Simulation summary

monoclinic C6H6Li2O6 (space group C2/m, no. 12) by r2SCAN+rVV10 → bandgap pressure coefficient αP -15.5 meV/GPa, computed dE_g/d ln V 0.54 eV, computed derivative of the smallest direct gap with respect to ln V 0.50 eV, bulk modulus B 34.8 GPa
rhombohedral La2MgRuO6 (space group R-3, no. 148) by r2SCAN meta-GGA → bandgap pressure coefficient αP -2.5 meV/GPa, computed dE_g/d ln V 0.42 eV, computed derivative of the smallest direct gap with respect to ln V -0.07 eV, logarithmic volume derivative of the magnetic moment 0.06, bulk modulus B 166 GPa
GaAl3N4 (space group Pmn21) by r2SCAN meta-GGA → bandgap pressure coefficient αP 40.3 meV/GPa, computed dE_g/d ln V -8.35 eV, computed derivative of the smallest direct gap with respect to ln V -8.35 eV, bulk modulus B 207 GPa
orthorhombic YInS3 (space group Ama2, no. 40) by r2SCAN+rVV10 → bandgap pressure coefficient αP -83.9 meV/GPa, computed dE_g/d ln V 1.63 eV, computed derivative of the smallest direct gap with respect to ln V 1.59 eV, bulk modulus B 19.4 GPa
orthorhombic Ba3P4 (space group Fdd2, no. 43) by r2SCAN+rVV10 → bandgap pressure coefficient αP -24.2 meV/GPa, computed dE_g/d ln V 0.96 eV, computed derivative of the smallest direct gap with respect to ln V 0.96 eV, bulk modulus B 39.5 GPa
mozartite CaMnSiO4(OH) by r2SCAN+U → bandgap pressure coefficient αP -18.2 meV/GPa, computed dE_g/d ln V 2.05 eV, computed derivative of the smallest direct gap with respect to ln V 2.63 eV, logarithmic volume derivative of the magnetic moment 0.13, bulk modulus B 113 GPa
monoclinic WMn2P12 (space group C2/c, no. 15) by r2SCAN meta-GGA → bandgap pressure coefficient αP 1.6 meV/GPa, computed dE_g/d ln V -0.24 eV, computed derivative of the smallest direct gap with respect to ln V -0.72 eV, bulk modulus B 155 GPa
trigonal SrB12H12 (space group P31c, no. 159) by r2SCAN meta-GGA → bandgap pressure coefficient αP 82.0 meV/GPa, computed dE_g/d ln V -1.78 eV, computed derivative of the smallest direct gap with respect to ln V -1.67 eV, bulk modulus B 21.7 GPa
rhombohedral CrVMo2O6 (space group R3, no. 146) by r2SCAN+U → bandgap pressure coefficient αP 0.2 meV/GPa, computed dE_g/d ln V -0.04 eV, computed derivative of the smallest direct gap with respect to ln V 0.01 eV, logarithmic volume derivative of the magnetic moment 0.36, bulk modulus B 209 GPa
LaIrSbO6 (space group P312) by r2SCAN meta-GGA → bandgap pressure coefficient αP -3.7 meV/GPa, computed dE_g/d ln V 0.52 eV, computed derivative of the smallest direct gap with respect to ln V 0.70 eV, logarithmic volume derivative of the magnetic moment 0.10, bulk modulus B 141 GPa
monoclinic CaIrF5 (space group C2/c, no. 15) by r2SCAN meta-GGA → bandgap pressure coefficient αP 35.6 meV/GPa, computed dE_g/d ln V -2.85 eV, computed derivative of the smallest direct gap with respect to ln V -2.85 eV, bulk modulus B 80.0 GPa
orthorhombic Cs2Au2SnS4 (space group Fddd, no. 70) by r2SCAN+rVV10 → bandgap pressure coefficient αP -61.3 meV/GPa, computed dE_g/d ln V 1.15 eV, computed derivative of the smallest direct gap with respect to ln V 0.21 eV, bulk modulus B 18.8 GPa
Ag2NiVS4 (space group P-42m) by r2SCAN meta-GGA → bandgap pressure coefficient αP -58.2 meV/GPa, computed dE_g/d ln V 1.81 eV, computed derivative of the smallest direct gap with respect to ln V 1.64 eV, logarithmic volume derivative of the magnetic moment 0.62, bulk modulus B 31.1 GPa
Mg2Si2AsP3 (space group C2) by r2SCAN meta-GGA → bandgap pressure coefficient αP -42.1 meV/GPa, computed dE_g/d ln V 3.15 eV, computed derivative of the smallest direct gap with respect to ln V 3.15 eV, bulk modulus B 74.7 GPa
SrSbO3 (space group P21/c) by r2SCAN meta-GGA → bandgap pressure coefficient αP 0.8 meV/GPa, computed dE_g/d ln V -0.10 eV, computed derivative of the smallest direct gap with respect to ln V -0.07 eV, bulk modulus B 139 GPa
monoclinic C3H9Br2N (space group P21/c, no. 14) by r2SCAN+rVV10 → bandgap pressure coefficient αP 59.2 meV/GPa, computed dE_g/d ln V -0.76 eV, computed derivative of the smallest direct gap with respect to ln V -0.76 eV, bulk modulus B 12.9 GPa
cubic RbCdF3 (space group Pm-3m) by r2SCAN meta-GGA → bandgap pressure coefficient αP 17.2 meV/GPa, computed dE_g/d ln V -1.13 eV, computed derivative of the smallest direct gap with respect to ln V -7.00 eV, bulk modulus B 65.8 GPa [measured: bulk modulus = 61.4 GPa (perovskite (cubic), 298 K, adiabatic, ultrasonic pulse)]
C6H9NO6 (space group Cc) by r2SCAN+rVV10 → bandgap pressure coefficient αP -39.9 meV/GPa, computed dE_g/d ln V 0.86 eV, computed derivative of the smallest direct gap with respect to ln V 0.63 eV, bulk modulus B 21.5 GPa
LaPO4 (space group Cmcm) by r2SCAN meta-GGA → bandgap pressure coefficient αP 65.3 meV/GPa, computed dE_g/d ln V -6.76 eV, computed derivative of the smallest direct gap with respect to ln V -6.71 eV, bulk modulus B 104 GPa [measured: LaPO4 (monazite, P21/c): bulk modulus = 99 GPa]
AgCuGaF6 (space group C2/c) by r2SCAN meta-GGA → bandgap pressure coefficient αP -72.3 meV/GPa, computed dE_g/d ln V 3.25 eV, computed derivative of the smallest direct gap with respect to ln V 3.19 eV, logarithmic volume derivative of the magnetic moment 0.23, bulk modulus B 45.0 GPa
orthorhombic SrCrF5 (space group P212121, no. 19) by r2SCAN+U → bandgap pressure coefficient αP 7.2 meV/GPa, computed dE_g/d ln V -0.26 eV, computed derivative of the smallest direct gap with respect to ln V -0.71 eV, logarithmic volume derivative of the magnetic moment 0.03, bulk modulus B 35.3 GPa
triclinic C15H8Br2N2 (space group P-1, no. 2) by r2SCAN+rVV10 → bandgap pressure coefficient αP -221 meV/GPa, computed dE_g/d ln V 2.01 eV, computed derivative of the smallest direct gap with respect to ln V 1.97 eV, bulk modulus B 9.1 GPa
Cu2InGaS4 (space group I-4) by r2SCAN meta-GGA → bandgap pressure coefficient αP 53.5 meV/GPa, computed dE_g/d ln V -4.24 eV, computed derivative of the smallest direct gap with respect to ln V -4.24 eV, bulk modulus B 79.3 GPa
Ga4As3P (space group P-43m) by r2SCAN meta-GGA → bandgap pressure coefficient αP 106 meV/GPa, computed dE_g/d ln V -8.06 eV, computed derivative of the smallest direct gap with respect to ln V -8.06 eV, bulk modulus B 76.1 GPa
trigonal TbAl3Cl12 (space group P3112, no. 151) by r2SCAN+rVV10 (remark: 4f levels left out) → bandgap pressure coefficient αP -26.0 meV/GPa, computed dE_g/d ln V 0.22 eV, computed derivative of the smallest direct gap with respect to ln V 0.22 eV, bulk modulus B 8.4 GPa
cubic KAlO2 by r2SCAN meta-GGA → bandgap pressure coefficient αP 42.8 meV/GPa, computed dE_g/d ln V -4.27 eV, computed derivative of the smallest direct gap with respect to ln V -4.28 eV, bulk modulus B 99.6 GPa
Nb3Cl7 (space group Cmce) by r2SCAN meta-GGA → bandgap pressure coefficient αP -18.4 meV/GPa, computed dE_g/d ln V 0.34 eV, computed derivative of the smallest direct gap with respect to ln V 0.38 eV, bulk modulus B 18.3 GPa
monoclinic YBiO4 (space group P21/c, no. 14) by r2SCAN meta-GGA → bandgap pressure coefficient αP 21.9 meV/GPa, computed dE_g/d ln V -2.67 eV, computed derivative of the smallest direct gap with respect to ln V -2.07 eV, bulk modulus B 122 GPa
triclinic CsCo(SO4)2 (space group P-1, no. 2) by r2SCAN+U → bandgap pressure coefficient αP -4.7 meV/GPa, computed dE_g/d ln V 0.14 eV, computed derivative of the smallest direct gap with respect to ln V 0.16 eV, logarithmic volume derivative of the magnetic moment -0.02, bulk modulus B 29.2 GPa
rhombohedral Na2SrSnS4 (space group R3c, no. 161) by r2SCAN meta-GGA → bandgap pressure coefficient αP 20.5 meV/GPa, computed dE_g/d ln V -0.62 eV, computed derivative of the smallest direct gap with respect to ln V -0.60 eV, bulk modulus B 30.2 GPa
TmCuS2 (space group Pnma) by r2SCAN meta-GGA (remark: 4f levels left out) → bandgap pressure coefficient αP -18.2 meV/GPa, computed dE_g/d ln V 1.48 eV, computed derivative of the smallest direct gap with respect to ln V 0.71 eV, bulk modulus B 81.1 GPa
InAlO3 (space group R-3) by r2SCAN meta-GGA → bandgap pressure coefficient αP 38.3 meV/GPa, computed dE_g/d ln V -8.01 eV, computed derivative of the smallest direct gap with respect to ln V -8.06 eV, bulk modulus B 209 GPa